Computed values

At the r2SCAN+rVV10 level, Br1 Hg4 in C2/m shows a unscreened plasma energy of free electrons of 4.09 eV, a least unscreened plasma energy over polarisations of 2.76 eV, a lowest plasmon of 7.48 eV, an interband onset of 0.57 eV, a sunlight absorbed by an opaque piece of 54 % and a daylight through a 10 nm film of 31 %.

At the r²SCAN level, Al2 Sb1 Sc5 in I4/mcm shows a unscreened plasma energy of free electrons of 1.96 eV, a lowest plasmon of 14.52 eV, a plasmonic quality −ε1/ε2 at 633 nm of 0.19, a sunlight absorbed by an opaque piece of 46 %, a daylight through a 10 nm film of 35 % and a width of hyperbolic range of 0.00 eV.

At the r²SCAN level, Yb2Pd2Cd in P4/mbm shows a unscreened plasma energy of free electrons of 3.45 eV, a lowest plasmon of 11.25 eV, a plasmonic quality −ε1/ε2 at 633 nm of 0.46, a sunlight absorbed by an opaque piece of 34 %, a daylight through a 10 nm film of 33 % and a width of hyperbolic range of 0.00 eV.

At the r2SCAN+rVV10 level, S3 Sr2 Yb1 in P3̄m1 shows a unscreened plasma energy of free electrons of 0.81 eV, a lowest plasmon of 12.02 eV, a sunlight absorbed by an opaque piece of 85 %, a daylight through a 10 nm film of 87 %, a width of hyperbolic range of 0.00 eV and a mean interband ε2 from 800 to 2500 nm of 2.8.

According to r²SCAN, As1 Cr1 Ni5 in P4/mmm has a unscreened plasma energy of free electrons of 3.14 eV, a least unscreened plasma energy over polarisations of 3.08 eV, a lowest plasmon of 13.86 eV, a plasmonic quality −ε1/ε2 at 633 nm of 0.26, a sunlight absorbed by an opaque piece of 37 % and a daylight through a 10 nm film of 18 %.

According to r²SCAN, Ba2PdPt4Sb3 in P-4m2 has a unscreened plasma energy of free electrons of 3.86 eV, a least unscreened plasma energy over polarisations of 2.91 eV, a lowest plasmon of 12.16 eV, a sunlight absorbed by an opaque piece of 48 %, a daylight through a 10 nm film of 30 % and a width of hyperbolic range of 0.00 eV.

At the r²SCAN level, Ca3 Pt2 Zn4 in C2/m shows a unscreened plasma energy of free electrons of 4.26 eV, a least unscreened plasma energy over polarisations of 3.40 eV, a lowest plasmon of 11.30 eV, a plasmonic quality −ε1/ε2 at 633 nm of 0.54, a sunlight absorbed by an opaque piece of 35 % and a daylight through a 10 nm film of 34 %.

At the r²SCAN level, Ir1 Mg1 Rh2 in Cmmm shows a unscreened plasma energy of free electrons of 6.78 eV, a least unscreened plasma energy over polarisations of 5.91 eV, a lowest plasmon of 12.94 eV, a plasmonic quality −ε1/ε2 at 633 nm of 0.95, a sunlight absorbed by an opaque piece of 24 % and a daylight through a 10 nm film of 19 %.

According to r²SCAN, Al2 Ba3 In4 in C2/m has a unscreened plasma energy of free electrons of 2.83 eV, a least unscreened plasma energy over polarisations of 1.66 eV, a lowest plasmon of 9.82 eV, a sunlight absorbed by an opaque piece of 54 %, a daylight through a 10 nm film of 42 % and a width of hyperbolic range of 0.00 eV.

According to r²SCAN, Ga1 La1 Zn2 in Amm2 has a unscreened plasma energy of free electrons of 2.60 eV, a least unscreened plasma energy over polarisations of 2.44 eV, a lowest plasmon of 12.88 eV, a plasmonic quality −ε1/ε2 at 633 nm of 0.00, a sunlight absorbed by an opaque piece of 38 % and a daylight through a 10 nm film of 15 %.

At the r²SCAN level, Ca2 In8 Mg1 in P4/mmm shows a unscreened plasma energy of free electrons of 5.97 eV, a lowest plasmon of 11.28 eV, a plasmonic quality −ε1/ε2 at 633 nm of 1.5, a sunlight absorbed by an opaque piece of 18 %, a daylight through a 10 nm film of 22 % and a width of hyperbolic range of 0.00 eV.

According to r²SCAN, C15 GdFe₂ has a unscreened plasma energy of free electrons of 3.30 eV, a lowest plasmon of 8.59 eV, a sunlight absorbed by an opaque piece of 42 %, a daylight through a 10 nm film of 20 % and a mean interband ε2 from 800 to 2500 nm of 38.

According to r²SCAN, Mg5 Sc1 in P4/mmm has a unscreened plasma energy of free electrons of 5.16 eV, a least unscreened plasma energy over polarisations of 4.68 eV, a lowest plasmon of 11.39 eV, a plasmonic quality −ε1/ε2 at 633 nm of 1.1, a sunlight absorbed by an opaque piece of 23 % and a daylight through a 10 nm film of 18 %.

According to r²SCAN, Cu1 Ga2 Ni9 in P4/mmm has a unscreened plasma energy of free electrons of 4.20 eV, a least unscreened plasma energy over polarisations of 3.82 eV, a lowest plasmon of 12.93 eV, a plasmonic quality −ε1/ε2 at 633 nm of 0.48, a sunlight absorbed by an opaque piece of 31 % and a daylight through a 10 nm film of 22 %.

According to r²SCAN, Rh3 Sc5 in Cmmm has a unscreened plasma energy of free electrons of 3.08 eV, a least unscreened plasma energy over polarisations of 2.40 eV, a lowest plasmon of 11.19 eV, a plasmonic quality −ε1/ε2 at 633 nm of 0.11, a sunlight absorbed by an opaque piece of 44 % and a daylight through a 10 nm film of 31 %.

According to r²SCAN, In1 Mg2 Y1 in P4/mmm has a unscreened plasma energy of free electrons of 4.90 eV, a least unscreened plasma energy over polarisations of 4.46 eV, a lowest plasmon of 11.99 eV, a sunlight absorbed by an opaque piece of 40 %, a daylight through a 10 nm film of 26 % and a width of hyperbolic range of 0.00 eV.

According to r²SCAN, Ga4 Pd1 Rh1 Sr2 in Amm2 has a unscreened plasma energy of free electrons of 4.32 eV, a least unscreened plasma energy over polarisations of 3.38 eV, a lowest plasmon of 12.68 eV, a plasmonic quality −ε1/ε2 at 633 nm of 0.76, a sunlight absorbed by an opaque piece of 38 % and a daylight through a 10 nm film of 44 %.

According to r²SCAN, Ca2Zn3Ga in Fmmm has a unscreened plasma energy of free electrons of 4.63 eV, a least unscreened plasma energy over polarisations of 4.48 eV, a lowest plasmon of 12.26 eV, a plasmonic quality −ε1/ε2 at 633 nm of 1.5, a sunlight absorbed by an opaque piece of 29 % and a daylight through a 10 nm film of 43 %.

According to r²SCAN, ScNb2C2 in C2/c has a unscreened plasma energy of free electrons of 2.98 eV, a least unscreened plasma energy over polarisations of 2.34 eV, a lowest plasmon of 20.64 eV, a sunlight absorbed by an opaque piece of 46 %, a daylight through a 10 nm film of 32 % and a width of hyperbolic range of 0.00 eV.

According to r²SCAN, As4 Ca3 Ni4 in Immm has a unscreened plasma energy of free electrons of 3.53 eV, a least unscreened plasma energy over polarisations of 3.17 eV, a lowest plasmon of 16.27 eV, a plasmonic quality −ε1/ε2 at 633 nm of 0.19, a sunlight absorbed by an opaque piece of 50 % and a daylight through a 10 nm film of 41 %.

At the r²SCAN level, MgRu2Al3 in P4/mmm shows a unscreened plasma energy of free electrons of 4.36 eV, a least unscreened plasma energy over polarisations of 3.46 eV, a lowest plasmon of 19.52 eV, a sunlight absorbed by an opaque piece of 50 %, a daylight through a 10 nm film of 23 % and a width of hyperbolic range of 0.04 eV.

According to r²SCAN, Al11 Ba1 in I4₁/amd has a unscreened plasma energy of free electrons of 5.59 eV, a least unscreened plasma energy over polarisations of 5.33 eV, a lowest plasmon of 13.21 eV, a plasmonic quality −ε1/ε2 at 633 nm of 1.5, a sunlight absorbed by an opaque piece of 16 % and a daylight through a 10 nm film of 12 %.

At the r²SCAN level, Ge1 Nb2 Zr1 in Cmcm shows a unscreened plasma energy of free electrons of 4.07 eV, a least unscreened plasma energy over polarisations of 2.44 eV, a lowest plasmon of 18.77 eV, a plasmonic quality −ε1/ε2 at 633 nm of 0.12, a sunlight absorbed by an opaque piece of 39 % and a daylight through a 10 nm film of 22 %.

According to r²SCAN, SrRhIrB2 in I-4m2 has a unscreened plasma energy of free electrons of 1.93 eV, a least unscreened plasma energy over polarisations of 1.56 eV, a lowest plasmon of 14.30 eV, a sunlight absorbed by an opaque piece of 57 %, a daylight through a 10 nm film of 40 % and a width of hyperbolic range of 0.00 eV.